DFT results

[DFT-r2SCAN] RhMoVTi (No. 216): unscreened plasma energy of free electrons = 3.27 eV, lowest plasmon = 10.74 eV, plasmonic quality −ε1/ε2 at 633 nm = 0.13, sunlight absorbed by an opaque piece = 33 %, daylight through a 10 nm film = 9 %, mean interband ε2 from 800 to 2500 nm = 56
[r2SCAN+U+rVV10 shifted to the HSE06 gap] Co2MnO6 (Cmce): refractive index at 589 nm (along a) = 3.27, refractive index at 589 nm (along b) = 3.23, refractive index at 589 nm (along c) = 2.48
[DFT-r2SCAN] CuMg3Y4 (No. 123): interband ε2 (0.5 eV) = 50, interband ε2 (0.75 eV) = 31, interband ε2 (1 eV) = 25, interband ε2 (1.25 eV) = 21, interband ε2 (1.5 eV) = 19, interband ε2 (2 eV) = 14
[r2SCAN+rVV10] Rb2PaI6 (Fm-3m): energy above hull = 24 meV/atom, cohesive energy = 3.35 eV/atom, density = 4.72 g/cm³, formation energy with spin-orbit coupling = -1.418 eV/atom
[r2SCAN+rVV10] AgHgBF6 (No. 1): volume = 14.1 Å³ per atom
[DFT-r2SCAN] Nb3Ta4Hf (No. 123): wavelength (dip in reflectance) = 530 nm, reflectance (dip in reflectance) = 41 %
[DFT-r2SCAN] Zn2Pd2La3Si4 (No. 71): formation energy = -0.81 eV per atom
[r2SCAN+rVV10 shifted to the HSE06 gap] Rb4AsH (C2/c): computed onset above band gap = 0.13 eV, onset of direct absorption at 10 per μm = 1.24 eV, direct absorption at 589 nm = 20 per μm, efficiency of an ideal solar cell 0.5 μm thick by direct absorption = 25.8 %